Simulation summary

Formula; Symmetry; Case; Method; Remark; Defect formation enthalpy ΔHf [eV]
Al₆NP₄As; Pm, #6; neutral v_Al defect (site 4 of 6), 48-atom supercell, referenced to the pure elements; DFT (PBEsol); doubtful; 4.09
SrBiAsO₅; P1̄, #2; neutral v_Sr defect, 32-atom supercell, referenced to the pure elements; PET-OMat-S+D3(BJ) (machine-learned potential); -; 10.36